Simulation summary

Ba2 O4 Si1 [P2$_1$/m, no. 11] by LDA → calculated lowest direct bandgap 4.291 eV